At the r²SCAN level, EuIn$_{4}$ (space group C2/m) shows an interband part of Im ε(ω) at a photon energy of 0.5 eV of 76, an interband part of Im ε(ω) at a photon energy of 0.75 eV of 56, an interband part of Im ε(ω) at a photon energy of 1 eV of 51, an interband part of Im ε(ω) at a photon energy of 1.25 eV of 38, an interband part of Im ε(ω) at a photon energy of 1.5 eV of 33 and an interband part of Im ε(ω) at a photon energy of 2 eV of 31.

According to r2SCAN + SOC, Cs$_{2}$Au$_{2}$ZrTe$_{4}$ (space group C222) has a r2SCAN gap with SOC of 1.50 eV.

At the r²SCAN level, Rh$_{2}$CrSi (space group I4/mmm) shows an average Bader volume per Rh atom of 15.6 Å3, an average Bader volume per Cr atom of 9.3 Å3 and an average Bader volume per Si atom of 11.8 Å3.

According to r²SCAN, YMgPd$_{4}$Zn$_{2}$ (space group R$\bar{3}$m) has a plasma frequency of 5.81 eV, a √⟨v_F²⟩ of 6.95 ×10⁵ m/s, a ρλ of 10.7 ×10⁻¹⁶ Ω m², a plasma frequency along the direction where it is lowest of 4.44 eV, a largest intraband plasma frequency of 6.39 eV and a ρ × λ (best axis) of 9.05 ×10⁻¹⁶ Ω m².

According to r²SCAN, LaRh$_{2}$Ga$_{2}$ (space group I4/mmm) has a n(La 5d) per atom summed over filled states of 2.0, an occupied La 5d band centre relative to E$_{F}$ of -2.67 eV, a n(La 4f) per atom summed over filled states of 0.2, an occupied La 4f band centre relative to E$_{F}$ of -1.93 eV, a n(Rh 4d) per atom summed over filled states of 8.3 and an occupied Rh 4d band centre relative to E$_{F}$ of -2.56 eV.

According to r²SCAN, TaP$_{2}$O$_{7}$ (space group P2$_{1}$) has a shortest P–O distance of 1.51 angstrom and a shortest Ta–O distance of 1.99 angstrom.

According to r²SCAN, Sc$_{4}$MgRh$_{5}$ (space group P4/mmm) has a second-order elastic constant C$_{11}$ of 247 GPa, a second-order elastic constant C$_{12}$ of 95.4 GPa, a second-order elastic constant C$_{13}$ of 91.9 GPa, a second-order elastic constant C$_{33}$ of 246 GPa, a second-order elastic constant C$_{44}$ of 59.6 GPa and a second-order elastic constant C$_{66}$ of 63.5 GPa.

At the r2SCAN+rVV10 level, BaScPt (space group P4/nmm) shows a CIE 1976 lightness of 78, a CIELAB a* (+ red, − green) of -5, a yellowness (b*) of 15 and a chroma (C*$_{ab}$) of 16.

At the r2SCAN+U level, Hf2MoO6 (space group P-1) shows a conduction-band density-of-states effective mass of 2.9 mₑ, an electron effective density of states (Nc) at 300 K of 1.2e+20 cm^-3, a splitting between the lowest CB and the next like-spin CB of 1.61 eV, an energy separation to the opposite-spin conduction band minimum of 0.76 eV, a m$_{h}$* of 2.1 mₑ and a hole DOS effective mass of 2.3 mₑ.

At the r²SCAN level, CeMgNi$_{2}$As$_{2}$ (space group P$\bar{3}$m1) shows an average volume per atom of 16.8 A^3/atom.

At the r²SCAN level, Sc$_{3}$CuSi$_{2}$ (space group Pnma) shows an intensity reflection coefficient at 450 nm of 45 %, an intensity reflection coefficient at 550 nm of 51 %, an intensity reflection coefficient at 633 nm of 53 % and an intensity reflection coefficient at 650 nm of 54 %.

According to r2SCAN+rVV10, Ag$_{3}$Pd$_{3}$Te$_{8}$ (space group R$\bar{3}$m) has a n(Ag 4d) per atom summed over filled states of 9.8, an occupied Ag 4d band centre relative to E$_{F}$ of -4.84 eV, a n(Pd 4d) per atom summed over filled states of 9.1, an occupied Pd 4d band centre relative to E$_{F}$ of -3.92 eV, a n(Te 5s) per atom summed over filled states of 1.9 and an occupied Te 5s band centre relative to E$_{F}$ of -11.68 eV.

According to r²SCAN, magnesium orthotellurate (space group R$\bar{3}$) has an effective hole mass parallel to the ab plane of 6.4 mₑ and a hole effective mass along the c axis of 6.7 mₑ.

At the r²SCAN level, NiAgAu (space group P4/nmm) shows a nearest-neighbour spacing d(Ni–Ni) of 2.39 angstrom, a shortest Ni–Au distance of 2.66 angstrom and a nearest-neighbour spacing d(Ag–Ag) of 2.88 angstrom.

At the r2SCAN+rVV10 level, BiAsS$_{3}$ (space group Pnma) shows a n(Bi 6s) per atom summed over filled states of 1.9, an occupied Bi 6s band center relative to the valence band maximum of -10.25 eV, a n(Bi 6p) per atom summed over filled states of 2.2, a n(As 4s) per atom summed over filled states of 1.9, an occupied As 4s band center relative to the valence band maximum of -10.01 eV and a n(As 4p) per atom summed over filled states of 2.6.

According to r²SCAN, HfNi$_{6}$Al (space group P4/mmm) has an intensity reflection coefficient at 450 nm of 57 %, an intensity reflection coefficient at 550 nm of 63 %, an intensity reflection coefficient at 633 nm of 67 % and an intensity reflection coefficient at 650 nm of 66 %.

According to HSE06, Sr$_{2}$NiPtO$_{6}$ (space group P2$_{1}$/c) has a theoretical VBM–CBM gap of 0.48 eV.

At the r²SCAN level, Y$_{4}$Ru$_{2}$Rh (space group R$\bar{3}$m) shows a partial DOS of Y 4d states at E$_{F}$ per eV and Y atom of 0.50, a partial DOS of Ru 4d states at E$_{F}$ per eV and Ru atom of 0.45 and a partial DOS of Rh 4d states at E$_{F}$ per eV and Rh atom of 0.39.

At the r²SCAN level, Eu$_{5}$Zr$_{3}$S$_{12}$ (space group P$\bar{6}$2m) shows a theoretical E$_{CBM}$ − E$_{VBM}$ in the gapped spin channel of 1.53 eV.

At the r²SCAN level, CrNiIr$_{6}$ (space group P4/mmm) shows an interband part of Im ε(ω) at a photon energy of 3 eV of 22 and an interband part of Im ε(ω) at a photon energy of 5 eV of 7.4.

At the r²SCAN level, SrZn$_{2}$Al$_{3}$ (space group P6/mmm) shows a density of electronic states at ε$_{F}$ of 0.42 per eV per atom.

At the r2SCAN+rVV10 level, Rb2AgNbS4 (space group Fddd) shows a conduction-band effective mass of 3.30 mₑ.

According to r²SCAN, CaY$_{3}$Mg$_{2}$ (space group P4/mmm) has a shortest Y–Mg distance of 3.27 angstrom and a shortest Ca–Y distance of 3.80 angstrom.

According to r2SCAN+U, cobalt(II) metavanadate (space group C2/c) has a slope of E$_{g}$ versus pressure of -25.7 meV/GPa, a theoretical ∂E$_{g}$/∂(ln V) of 1.70 eV, a theoretical derivative of the smallest direct gap with respect to ln V of 1.68 eV, a d(log moment)/d(log volume) of -0.03 and a hydrostatic bulk modulus of 66.0 GPa.